Calculated properties

formula  symmetry  method  result
Rh2Pt2Cu  C2/m  DFT (r2SCAN)  real relative permittivity (n² − k²) at 633 nm -28; imaginary permittivity ε″ at 633 nm 30
Y3NbPd12  P4/mmm, tetragonal  DFT (r2SCAN)  Nb–Pd nearest-neighbor distance 2.74 angstrom; nearest-neighbour Pd–Pd distance 2.74 angstrom; Y–Pd nearest-neighbor distance 2.85 angstrom
Rb2LiUBr6  Fm-3m  r2SCAN+U  mean atomic volume 35.1 Å³ per atom
La5Ag4Ga  P4/mmm, tetragonal  DFT (r2SCAN)  stiffness coefficient c11 67.7 GPa; stiffness coefficient c12 47.4 GPa; stiffness coefficient c13 47.4 GPa; stiffness coefficient c33 69.0 GPa; stiffness coefficient c44 24.1 GPa; stiffness coefficient c66 25.6 GPa